complex of one La impurity and an adjacent vacancy (CN = 4 vacant site) in polar-phase HfO$_2$ with Δμ(O) = −4.5 eV
functional: r²SCAN (Freysoldt)
remark: Fermi level 2 eV below the conduction edge
defect formation energy (DFE): 2.65 eV